Mg2CdTe3 (Cc), (101) surface, ending in Mg2CdTe3 over Mg2CdTe3, from the bulk band edges; HSE06 hybrid DFT; ionization potential (IP) 6.17 eV
tetragonal Cd2 O1 S1 (I-42d), (1 0 1) surface, a half-occupied layer of Cd termination above S, from the bulk band edges; HSE06 hybrid DFT; ionization potential (IP) 6.48 eV
rhombohedral B6 Ca1 O18 Sr6 Zr1 (R-3), (10-11) surface, Sr termination above 2 O, from the bulk band edges; HSE06 hybrid DFT; ionization potential (IP) 5.66 eV
tetragonal Mo1 O6 Sc1 Zr1 (P4₂nm), (1 1 0) surface, O termination above 2 O, from the bulk band edges; HSE06 hybrid DFT; ionization potential (IP) 6.73 eV
orthorhombic F3 Fe1 Na1 (Cmcm), (0 0 1) surface, NaF termination above F, from the bulk band edges; HSE06 hybrid DFT; ionization potential (IP) 4.87 eV
cubic Al3 Ga1 Sb4 (P-43m), (2 1 0) surface, a half-occupied layer of GaAl termination above 2 Sb, from the bulk band edges; HSE06 hybrid DFT; ionization potential (IP) 4.99 eV
monoclinic C₂H₄LiO₅P (P2₁/c), (0 0 1) surface, H termination above LiO, from the bulk band edges; r2SCAN+rVV10; ionization potential (IP) 7.24 eV
weberite-type La₃TaO₇, (0 0 1) surface, La₂O₃ termination above 2 O, from the bulk band edges; r2SCAN meta-GGA; ionization potential (IP) 4.22 eV
tetragonal Ag1 Ba1 F1 Te1 (P4/nmm), (1 0 2) surface, AgF termination above Te, from the bulk band edges; r2SCAN+rVV10; ionization potential (IP) 4.17 eV
kukharenkoite-(La) (Ba₂La(CO₃)₃F), (0 0 1) surface, O termination above C, from the bulk band edges; HSE06 hybrid DFT; ionization potential (IP) 6.87 eV
tetragonal Ca3 Cl2 Fe2 O5 (I4/mmm), (1 0 5) surface, a half-occupied layer of Ca termination above O, from the bulk band edges; r2SCAN+U+rVV10; ionization potential (IP) 4.78 eV
tetragonal As4 Cd1 In2 Si1 (I-42m), (1 1 0) surface, As termination above 2 In, from the bulk band edges; r2SCAN+rVV10; ionization potential (IP) 5.15 eV
tetragonal Al4 Mn1 Se8 Zn1 (P-4), (0 0 1) surface, a half-occupied layer of Al termination above 2 Se and MnAl, from the bulk band edges; HSE06 hybrid DFT; ionization potential (IP) 7.74 eV
Cu2InAlS4 (I-4), (102) surface, ending in Cu2InAlS3 over S, from the bulk band edges; HSE06 hybrid DFT; ionization potential (IP) 6.12 eV
monoclinic In1 O5 Sr1 Ta1 (C2/c), (1 1 0) surface, O termination above SrIn, O and O, from the bulk band edges; r2SCAN meta-GGA; ionization potential (IP) 6.04 eV
tetragonal Ba6 Hf5 S16 (I4/mmm), (0 0 1) surface, S termination above Ba, from the bulk band edges; r2SCAN+rVV10; ionization potential (IP) 4.25 eV
rhombohedral Bi2 Sr1 Te4 (R-3m), (0001) surface, Te termination above Bi, from the bulk band edges; r2SCAN+rVV10; ionization potential (IP) 5.33 eV
ErZnAsO (P4/nmm), (101) surface, ending in As over ZnO, from the bulk band edges; r2SCAN meta-GGA (remark: 4f levels left out); ionization potential (IP) 4.93 eV
BaAl4Sb2O12 (I4/m), (101) surface, ending in Al over 2 O, from the bulk band edges; r2SCAN meta-GGA; ionization potential (IP) 6.34 eV
tetragonal Be2 S1 Se1 (I-42d), (1 0 2) surface, Be2 S1 Se1 termination above Be2 S1 Se1, from the bulk band edges; HSE06 hybrid DFT; ionization potential (IP) 6.73 eV
monoclinic As1 Cl2 Pr3 S5 (Cc), (0 1 0) surface, 2 Cl termination above 3 Pr, As and 2 S, from the bulk band edges; HSE06 hybrid DFT (remark: 4f levels left out); ionization potential (IP) 6.17 eV
Ca2CuF8 (C2/m), (20-1) surface, ending in F over F and Ca, from the bulk band edges; r2SCAN meta-GGA (remark: The electron affinity lies outside the usual range, so it may be wrong); ionization potential (IP) 9.42 eV
Heusler Ru₂CrGe, (1 1 1) surface, a half-occupied layer of Ru termination above Cr, from the bulk band edges; r2SCAN meta-GGA; ionization potential (IP) 3.83 eV
triclinic Ag2 Cd1 Ga2 S8 Zn3 (P1), (0 1 1) surface, Ag termination above S, from the bulk band edges; r2SCAN meta-GGA; ionization potential (IP) 6.20 eV